Simulation summary

Formula & Space group & System & Functional & Remark & Result \\
\hline
InGaZnO$_4$ quenched into the amorphous state at 270 K ps⁻¹ & - & O atom (bonded to 1 Ga and 3 Zn; 3.59 Å from the defect) at an O vacancy holding two H (charge +2; as one H on metal and a hydroxyl; the missing O was bonded to 2 In, 1 Ga and 1 Zn; nearest metals Ga at 1.7 Å, Zn at 2.2 Å, In at 2.3 Å, In at 2.3 Å and In at 3.7 Å) & r2SCAN meta-GGA & not checked against measurements; a learned potential made the glass; without the cell's charged background, about 0.2 eV higher per unit of positive charge; with the core hole its sign may differ & initial-state O 1s binding-energy shift (relative to its element's mean in the defect-free film) 0.32 eV; initial-state O 1s binding-energy shift (relative to the same atom without the defect) 0.21 eV \\
Si$_2$H$_6$* + Cl* → SiH$_3$SiH$_2$* + HCl* on Rh(111) predosed to 6.0 Cl per nm² & - & A = 1.01 nm² & rev-vdW-DF2 & not checked against measurements; it may split as it lands; a bond is so stretched that an adsorbate may be little more than its pieces; an adsorbed state may be short-lived & reaction energy (each species adsorbed separately) -2.40 eV \\
unsupported 6-cation-layer (001) slab cleaved from ferroelectric o-Hf$_{0.5}$Zr$_{0.5}$O$_2$ (Pca21) & - & polar axis along c, alternating Hf/Zr layers, uptake of 4 H$_2$O per 26 Å² on each face, face polarity labels taken from the as-cut slab & r2SCAN+rVV10 & not checked against measurements; the film left that phase as it relaxed, and what it became depends on the search & mean bond length of O bound to 3 cations (at the polarization's negative face) 2.08 Å; mean Bader charge of O bound to 3 cations (at the polarization's negative face) -1.30 e; mean bond length of OH bound to 2 cations (at the polarization's negative face) 2.19 Å; mean Bader charge of OH bound to 2 cations (at the polarization's negative face) -0.69 e; mean Bader charge of H2O bound to no cations (at the polarization's negative face) -0.01 e \\
Al–Rh pair (neutral atoms, isolated) & - & lowest state identified, negative values mean the rhodium end is negative & scalar-relativistic r2SCAN & - & dipole moment (1.1 Å apart) 3.91 D; dipole moment (1.2 Å apart) 2.24 D; dipole moment (1.3 Å apart) 1.16 D; dipole moment (1.4 Å apart) 0.47 D; dipole moment (1.5 Å apart) 0.13 D; dipole moment (1.6 Å apart) 0.04 D \\
a-In–Ga–Zn–O with cation ratio In:Ga:Zn = 1:3:2 & - & Zn atom (bonded to 4 O; 3.79 Å from the defect) at an O vacancy holding one H (charge -1; as H on metal; the missing O was bonded to 1 In, 1 Ga and 1 Zn; nearest metals Zn at 1.8 Å, In at 2.3 Å, Ga at 2.8 Å, Zn at 3.2 Å and Ga at 3.5 Å) & HSE06 on r2SCAN geometries & such values missed their lab check; a learned potential made the glass; metals trap two of the electrons, and in HSE06 such forms are almost never as stable as charge +1; includes a lasting rearrangement of the glass & quadrupole coupling C_Q of ⁶⁷Zn -20.9 MHz \\
amorphous oxide of In and Zn in the atomic ratio 1:3 & - & Zn atom (bonded to 4 O; 3.82 Å from the defect) at an O vacancy holding two H (charge 0; as two H on metals; the missing O was bonded to 2 In and 2 Zn; nearest metals Zn at 1.9 Å, Zn at 2.3 Å, In at 2.4 Å, In at 2.6 Å and Zn at 2.7 Å) & HSE06 on r2SCAN geometries & such values missed their lab check; a learned potential made the glass; includes a lasting rearrangement of the glass & quadrupole coupling C_Q of ⁶⁷Zn 16.9 MHz \\
rocksalt magnesium oxide & - & Na–vacancy defect pair ($\mathrm{Na_{Mg}}$–$\mathrm{V_{Mg}}$), minimum-energy configuration at every charge state & HSE06 hybrid DFT & the supercell may bias an open shell's anisotropy; not checked against measurements & lowest principal value of the elastic dipole (positive if it expands the crystal) (charge +1, Fermi level at the valence band top) 7.5 eV; middle principal value of the elastic dipole (positive if it expands the crystal) (charge +1, Fermi level at the valence band top) 9.3 eV; highest principal value of the elastic dipole (positive if it expands the crystal) (charge +1, Fermi level at the valence band top) 9.3 eV \\
Ru substituting for one Ti atom at a depth of 4.5 Å in Ti(0001) & - & - & RPBE on rescaled rev-vdW-DF2 geometries & the same calculation in rev-vdW-DF2 missed its lab check on pure metals; magnetic, but relaxed without spin & substitution energy (Ru taken from solid Ru, Ti returned to solid Ti) -0.44 eV \\
MoCl* + H* → Mo* + HCl* on Mo(110) & - & - & RPBE//rev-vdW-DF2 & this method puts whole depositions too far uphill & reaction energy (each species adsorbed separately) 2.08 eV \\
corundum (alumina) & - & Mg–vacancy defect pair ($\mathrm{Mg_{Al}}$–$\mathrm{V_{O}}$), minimum-energy configuration at every charge state & r2SCAN meta-GGA & not checked against measurements & transition level above valence band (+1/0) 3.06 eV; pressure coefficient of the transition level's height above the valence band (+1/0) -14 meV/GPa; pressure coefficient of the transition level's depth below the conduction band (+1/0) 63 meV/GPa \\
MnP-type rhodium silicide & - & relaxed using the r2SCAN functional, b the shortest axis and c the longest & r2SCAN + SOC & - & mean Fermi velocity 3.62 ×10⁵ m/s \\
wurtzite BeO & P63mc & In on Be's site, charge -1 & DFT (PBEsol) & from a small supercell, whose images affect the defect strongly & distance from In to O (the 3 nearest O) 2.11 Å; stretching force constant between In and O (the 3 nearest O) 10.8 eV/Å²; distance from In to O (the 4th nearest O) 2.32 Å; stretching force constant between In and O (the 4th nearest O) 5.0 eV/Å² \\
MoO$_2$Cl$_2$ on clean NiAl(110) & - & non-dissociative adsorption, θ = 1.08 nm⁻² & r2SCAN+rVV10 & - & deformation energy of the surface 0.62 eV; deformation energy of the adsorbate 4.98 eV; interaction energy of the deformed adsorbate and surface -8.29 eV; nonlocal dispersion term of the adsorption energy -0.54 eV; zero-point energy change on adsorption 0.01 eV; highest harmonic wavenumber of the adsorbate 735 cm-1 \\
bare, unpassivated (100) TiN & - & surface Ti atom (bonded to 5 N, and to F of the adsorbate; 0.1 Å below the adsorbate-free surface's top heavy atom; one of 2 alike) beside reacted octafluorocyclobutane (split into C4F6 (on Ti) and 2 × F (on Ti)), areal coverage of 0.86 per square nanometer & r2SCAN ΔSCF on r2SCAN+rVV10 geometries & its lab check passed, but had no case like this; its calibration, in a metal, may not carry over; other products may be lower & core-level Ti 2p3/2 binding energy (from the Fermi level, calibrated to one measured line) 454.86 eV \\
reaction NbI$_2$(g) + e⁻ → NbI⁺(g) + I(g) + 2e⁻ & - & - & r2SCAN-D4//ωB97X-D3(BJ) & not checked against measurements; includes a large, rough spin-orbit shift & thermochemical threshold energy at 0 K 10.57 eV \\
extra cobalt atom in fluorosilicate glass (SiOF) with F content of 7% & - & for q = 0, averaged over cells with only the lowest-energy site of each counted & DD-PBE0 on r2SCAN geometries & not checked against measurements; the glass is a bond-switching model; an electronic state is unsure & solution energy (against a free Co atom) 0.07 eV \\
bare Ru(0001) slab & - & reaction Ru(EtCp)2 → C14H17Ru* + H* (by C-H scission; Ru(EtCp)2 = bis(ethylcyclopentadienyl)ruthenium) at a full inhibitor layer of bis(dimethylamino)dimethylsilane (bound by SiMe2(NMe2)2 → SiC6H17N2* + ½ H2; 1.9 per nm²), supercell area of 1.57 nm² & optB88-vdW//r2SCAN+rVV10 & not checked against measurements; an unconfirmed saddle; the inhibitors move aside, over an unknown barrier & transition-state energy (relative to the separated reactants) 0.16 eV; activation barrier (from the adsorbed state) 1.06 eV; shift of the transition-state energy by the inhibitor (inhibited less uninhibited surface, each at its best site) 1.83 eV \\
reaction [Zn(C$_2$H$_8$N$_2$)(H$_2$O)$_4$]²⁺ + C$_2$H$_8$N$_2$ ⇌ [Zn(C$_2$H$_8$N$_2$)$_2$(H$_2$O)$_2$]²⁺ + 2 H$_2$O in aqueous solution & - & ligand, in any protonation state: ethylenediamine & LC-ωPBE-D3(BJ)/SMD//B3LYP-D4 with no outer waters & the same calculation in ωB97M-V/SMD missed its lab check; the method's mean absolute error on like measurements is 8.8 log units & log10 of the binding constant at 25 °C 12.2 \\
a-In–Ga–Zn–O with cation ratio In:Ga:Zn = 3:1:2 & - & O atom (of a hydroxyl; neighbours Zn at 1.99 Å (which has 5 O), In at 2.21 Å (6 O), In at 2.45 Å (6 O); H at 0.967 Å; 0.97 Å from the defect) at interstitial H (charge +1; as a hydroxyl; nearest metals Zn at 2.5 Å, Ga at 2.5 Å, In at 2.6 Å, In at 2.8 Å and In at 2.9 Å), broadened by 1 eV, energy scale aligned to the experimental peak of ZnO & r2SCAN with half a core hole & such values missed their lab check; a learned potential made the glass & onset of the O K-edge absorption (where the cross-section reaches 0.25 Mb) 533.63 eV; centroid of the O K-edge absorption (over 528 to 548 eV) 539.97 eV; peak energy of the O K-edge absorption (1st of 4 peaks) 536.6 eV; peak energy of the O K-edge absorption (2nd of 4 peaks) 538.3 eV; peak energy of the O K-edge absorption (3rd of 4 peaks) 544.9 eV; peak energy of the O K-edge absorption (4th of 4 peaks) 547.0 eV \\
CH$_3$CH$_2$CH$_2$C adsorbed on the Si-terminated TiSi(210) surface (b < c < a) & - & - & RPBE//rev-vdW-DF2 & the same calculation in rev-vdW-DF2 missed its lab check & formation energy (against CH4(g) and H2(g)) 4.04 eV \\
diamond cubic silicon & No. 227 & Si self-interstitial, charge 0, atom: Si with 5 Si at 2.35 to 2.48 Å, bonded to the defect's own Si & PBEsol ΔSCF on r2SCAN geometries & such values missed their lab check; one k-point can split like atoms by about 0.3 eV; the frozen core may make Si's shifts 10 to 20% too large & core-level Si 2p binding-energy shift (relative to the perfect crystal) 0.34 eV \\
aqueous half-reaction [IrCl5(H2O)]⁻ + e⁻ ⇌ [IrCl5(H2O)]²⁻ & - & - & PBE0-D3(BJ)/SMD//B3LYP-D4 with 12 explicit outer waters & the method's mean absolute error on like measurements is 0.19 V & standard reduction potential vs SHE 1.12 V \\
reaction MnF$_2$(g) + e⁻ → MnF⁺(g) + F(g) + 2e⁻ & - & - & CCSD(T)//ωB97X-D3(BJ) & not checked against measurements & thermochemical threshold energy at 0 K 13.65 eV \\
aqueous cleavage of the Sn-O bond of Sn(OH)3-OZn(OH)(H2O)2 (a cluster model of an oxide of In, Ga, Zn or Sn, such as IGZO or ITO) by HF with H3O⁺ & - & route starting with metal binding of the new group, in 1 M pre-associated etchant with 3 extra explicit solvent waters & LC-ωPBE-D3(BJ)/SMD//B3LYP-D4 & this method missed its lab check; the metal has fewer neighbors than in many solids, so may react far more easily than its film; the metal may hold too few waters; ωB97M-V's barriers on metals are below measured ones; forms with a further bridge, which can be much lower, were left out & Gibbs energy barrier at 25 °C (largest rise from the reactants or any minimum reached first) 36.8 kJ/mol; log10 of the Eyring rate per bond in s⁻¹ (25 °C, 1 mol/L of preassociated etchant) 6.3 \\